First-principles data

hydrolysis of the Ge–Si bond in the SiGe cluster model Ge(SiH3)(OH)2-SiH3 by H2O in aqueous solution, with 1 more explicit water, in pure H2O, direct path bypassing any adduct
functional: DLPNO-CCSD(T)/CBS//B3LYP-D4 plus ωB97M-V/SMD solvation
remark: this method missed its lab check
free energy of the pre-reaction complex with respect to the isolated reactants at 25 °C: 17.3 kJ/mol
Gibbs free energy of the transition state (Ge–O formation, Ge–Si cleavage and H transfer) relative to the separated reactants at 25 °C: 181.6 kJ/mol
product-complex free energy at 25 °C, referenced to the free reactants: -4.5 kJ/mol

aqueous cleavage of the Ge-Ge bond of GeH3-GeH3 (a cluster model of germanium) by OH⁻ with N(CH3)4⁺, 3 extra explicit H2O, [preassociated etchant] = 1 M, direct route, no adduct
functional: ωB97M-V/SMD//B3LYP-D4
remark: this method missed its lab check
free energy of the pre-reaction complex with respect to the isolated reactants at 25 °C: 22.3 kJ/mol
free energy of the first transition state (Ge–O bond formation, Ge–Ge bond breaking and hydrogen transfer) with respect to the isolated reactants at 25 °C: 86.9 kJ/mol
relative Gibbs energy ΔG of the intermediate (bond cleaved, incoming group bound to the central atom, 25 °C, separated reactants as zero): 69.1 kJ/mol
product-complex free energy at 25 °C, referenced to the free reactants: 26.5 kJ/mol

hydrolysis of the Si–O bond in the SiO2 cluster model Si(OH)2F-OSi(OH)3 by H2O in aqueous solution, associative route in pure H₂O, 2 explicit waters in addition to the reactants
functional: DLPNO-CCSD(T)/CBS//B3LYP-D4 plus ωB97M-V/SMD solvation
remark: this method missed its lab check
free energy of the pre-reaction complex with respect to the isolated reactants at 25 °C: 6.4 kJ/mol
Gibbs free energy change at 25 °C from the separated reactants to transition state 1 (Si-O bond-forming step): 36.5 kJ/mol
G(first intermediate, adduct) − G(separated reactants) at 25 °C: 36.5 kJ/mol
free energy of intermediate 2 (an adduct) with respect to the isolated reactants at 25 °C: 70.8 kJ/mol
free energy of adduct intermediate IM3 with respect to the isolated reactants at 25 °C: 58.4 kJ/mol
ΔG_TS4 relative to the sum of the isolated reactants (Si-O scission, T = 25 °C): 59.0 kJ/mol

aqueous cleavage of the Ge-Si bond of Ge(OH)-Si at a corner of a ten-atom cage cut from silicon and capped with H, as on a (111) face, with Si elsewhere (a cluster model of SiGe) by water, microsolvated by 3 additional waters, in pure water, direct adduct-free channel
functional: r2SCAN-D4/SMD//B3LYP-D4
remark: this method missed its lab check
free energy of the pre-reaction complex with respect to the isolated reactants at 25 °C: 10.2 kJ/mol
Gibbs free energy of the transition state (Ge–O formation, Ge–Si cleavage and H transfer) relative to the separated reactants at 25 °C: 141.9 kJ/mol
product-complex free energy at 25 °C, referenced to the free reactants: 22.5 kJ/mol

Si–N bond cleavage in the silicon nitride cluster model Si(NHSiH3)(NH2)2-NHSiH3 by HF with HCl in aqueous solution, associative route in 1 M pre-associated etchant with 3 extra explicit solvent waters
functional: r2SCAN-D4/SMD//B3LYP-D4
remark: this method missed its lab check
free energy of the pre-reaction complex with respect to the isolated reactants at 25 °C: -34.7 kJ/mol
Gibbs free energy change at 25 °C from the separated reactants to transition state 1 (Si-F bond-forming step): -13.4 kJ/mol
G(first intermediate, adduct) − G(separated reactants) at 25 °C: -106.5 kJ/mol
Gibbs energy at 25 °C of the second transition state, where the silicon–oxygen bond forms, referenced to infinitely separated reactants: -59.8 kJ/mol
free energy of intermediate 2 (an adduct) with respect to the isolated reactants at 25 °C: -67.3 kJ/mol
relative free energy of TS3 (2 H transfers, 25 °C, isolated reactants = 0): -68.8 kJ/mol

the aqueous cleavage of the Si-O bond of Si(CH3)3-OH (a cluster model of a low-k organosilicate) by water, 3 further explicit waters, in pure water, direct path with no adduct
functional: DLPNO-CCSD(T)/CBS//B3LYP-D4 plus ωB97M-V/SMD solvation
remark: this method missed its lab check
free energy of the pre-reaction complex with respect to the isolated reactants at 25 °C: 18.8 kJ/mol
G(TS) − G(separated reactants) at 25 °C for forming Si-O, breaking Si-O and transferring 4 H: 170.8 kJ/mol
product-complex free energy at 25 °C, referenced to the free reactants: 17.3 kJ/mol

the aqueous cleavage of the Si-Si bond of Si(SiH3)(OH)2-SiH3 (a cluster model of silicon) by HF2⁻, 4 further explicit waters, etchant at 1 mol/L, associative path
functional: LC-ωPBE-D3(BJ)/SMD//B3LYP-D4
remark: this method missed its lab check
free energy of the pre-reaction complex with respect to the isolated reactants at 25 °C: 12.7 kJ/mol
Gibbs free energy difference ΔG at 25 °C of transition state 1 (Si-F formation accompanied by H transfer) with respect to the sum of the isolated reactants: 43.9 kJ/mol
G(first intermediate, adduct) − G(separated reactants) at 25 °C: 31.0 kJ/mol
ΔG‡ of TS2 (2 H transfers) measured from the separated reactants at 25 °C: 43.6 kJ/mol
free energy of intermediate 2 (an adduct) with respect to the isolated reactants at 25 °C: 39.4 kJ/mol
Gibbs energy of the third transition state relative to the separated reactants, Si-Si breaks, 25 °C: 67.4 kJ/mol

Ge–Ge bond rupture on HF2⁻ attack in aqueous medium (germanium represented by the cluster Ge(GeH3)(OH)F–GeH3), 3 additional explicit water molecules, 1 M etchant, associative mechanism
functional: PBE0-D3(BJ)/SMD//B3LYP-D4
remark: this method missed its lab check
free energy of the pre-reaction complex with respect to the isolated reactants at 25 °C: 16.4 kJ/mol
G(first intermediate, adduct) − G(separated reactants) at 25 °C: 24.4 kJ/mol
ΔG(separated reactants → Int2) at 25 °C, with the bond cleaved and a new substituent on the central atom: 116.5 kJ/mol
Gibbs free energy change at 25 °C from the isolated reactants to the third transition state (transfer of hydrogen): 124.0 kJ/mol
product-complex free energy at 25 °C, referenced to the free reactants: 14.9 kJ/mol

the aqueous cleavage of the W-O bond of WO2(OH)-OWO2OH (a cluster model of WO3) by F⁻, 4 further explicit waters, etchant at 1 mol/L, a path on which the metal first binds the new group
functional: LC-ωPBE-D3(BJ)/SMD//B3LYP-D4
remark: this method missed its lab check; includes the metal's uptake of water; the metal may hold too few waters; forms with a further bridge, which can be much lower, were left out
free energy of the pre-reaction complex with respect to the isolated reactants at 25 °C: -60.4 kJ/mol
Gibbs free energy difference ΔG at 25 °C of transition state 1 (W-F formation accompanied by H transfer) with respect to the sum of the isolated reactants: -40.1 kJ/mol
Gibbs free energy at 25 °C of intermediate Int1 (after the metal binds a new ligand other than water, before bond cleavage) referenced to the infinitely separated reactants: -90.7 kJ/mol
relative Gibbs energy of TS2 (hydrogen transfer, 25 °C, separated reactants as zero): -51.1 kJ/mol
Gibbs free energy of the second intermediate (bond intact, new non-water ligand on the metal) relative to the separated reactants at 25 °C: -72.1 kJ/mol
Gibbs free energy of TS3 (W-O bond cleavage) relative to the separated reactants at 25 °C: -53.9 kJ/mol

aqueous cleavage of the Sn-O bond of Sn(OH)3-OSn(OH)2CH3 (a cluster model of a tin-oxo resist) by acid hydrolysis with H3O⁺, explicit solvation by 3 extra waters, 1 molar etchant, hydrolytic mechanism
functional: ωB97M-V/C-PCM//B3LYP-D4
remark: this method missed its lab check; includes the metal's uptake of water; the metal may hold too few waters; forms with a further bridge, which can be much lower, were left out
free energy of the pre-reaction complex with respect to the isolated reactants at 25 °C: -70.3 kJ/mol
ΔG_TS relative to the free reactants for Sn–O bond scission at 25 °C: -30.7 kJ/mol
product-complex free energy at 25 °C, referenced to the free reactants: -56.1 kJ/mol

aqueous cleavage of the Ge-Ge bond of Ge(GeH3)(OH)2-GeH3 (a cluster model of germanium) by HF with HCl, associative route in 1 M pre-associated etchant with 3 extra explicit solvent waters
functional: LC-ωPBE-D3(BJ)/SMD//B3LYP-D4
remark: this method missed its lab check
free energy of the pre-reaction complex with respect to the isolated reactants at 25 °C: 1.9 kJ/mol

Si-O acid hydrolysis of SiH3-OH by H3O⁺(aq), 3 additional explicit water molecules, 1 M etchant, associative mechanism
functional: LC-ωPBE-D3(BJ)/SMD//B3LYP-D4
remark: this method missed its lab check; probably too high, as the hydronium must stay beside the bond
free energy of the pre-reaction complex with respect to the isolated reactants at 25 °C: 29.1 kJ/mol
G_rel of the intermediate (adduct, 25 °C, separated reactants as reference): 49.0 kJ/mol
product-complex free energy at 25 °C, referenced to the free reactants: 29.6 kJ/mol

H3O⁺-driven hydrolytic Si–C bond breaking in aqueous solution for SiF3–CH2OH, a cluster model of an unexposed or plasma-treated low-k film, 3 additional explicit water molecules, 1 M etchant, associative mechanism
functional: LC-ωPBE-D3(BJ)/SMD//B3LYP-D4
remark: this method missed its lab check; probably too high, as the hydronium must stay beside the bond
free energy of the pre-reaction complex with respect to the isolated reactants at 25 °C: 35.4 kJ/mol
ΔG(separated reactants → TS1) for Si-O formation with 2 H transfers at 25 °C: 61.3 kJ/mol
G_rel of the intermediate (adduct, 25 °C, separated reactants as reference): 40.9 kJ/mol
free energy of the second transition state with respect to the isolated reactants, Si–O bond making, Si–C bond breaking and H transfer, 25 °C: 166.6 kJ/mol
product-complex free energy at 25 °C, referenced to the free reactants: -62.4 kJ/mol

aqueous-phase scission of the silicon–germanium bond in SiH2(GeH3)-GeH3 (a molecular model for SiGe) by HF, no additional explicit H2O molecules, 1 mol/L etchant, direct route without an adduct
functional: ωB97M-V/C-PCM//B3LYP-D4
remark: this method missed its lab check
free energy of the pre-reaction complex with respect to the isolated reactants at 25 °C: 27.6 kJ/mol
Gibbs free energy of the transition state (Si–F formation, Si–Ge cleavage and H transfer) relative to the separated reactants at 25 °C: 199.8 kJ/mol
product-complex free energy at 25 °C, referenced to the free reactants: -69.5 kJ/mol

aqueous cleavage of the Ge-Si bond of Ge(OH)2-Si on an edge of a ten-atom cage cut from silicon and capped with H, as on a (100) face, with Si elsewhere (a cluster model of SiGe) by water, microsolvated by 3 additional waters, in pure water, direct adduct-free channel
functional: ωB97M-V/SMD//B3LYP-D4
remark: this method missed its lab check
free energy of the pre-reaction complex with respect to the isolated reactants at 25 °C: 6.0 kJ/mol
relative Gibbs energy ΔG of the intermediate (bond cleaved, incoming group bound to the central atom, 25 °C, separated reactants as zero): 125.8 kJ/mol
relative Gibbs energy of TS2 (hydrogen transfer, 25 °C, separated reactants as zero): 126.5 kJ/mol
product-complex free energy at 25 °C, referenced to the free reactants: 10.9 kJ/mol

the aqueous cleavage of the Zr-O bond of Zr(OH)3-OZr(OH)3 (a cluster model of ZrO2) by OH⁻, 4 further explicit waters, etchant at 1 mol/L, hydrolysis
functional: ωB97M-V/C-PCM//B3LYP-D4
remark: this method missed its lab check; includes the metal's uptake of water; the metal may hold too few waters; forms with a further bridge, which can be much lower, were left out
free energy of the pre-reaction complex with respect to the isolated reactants at 25 °C: -173.9 kJ/mol
ΔG_TS relative to the free reactants for Zr–O bond scission at 25 °C: -130.1 kJ/mol
product-complex free energy at 25 °C, referenced to the free reactants: -160.3 kJ/mol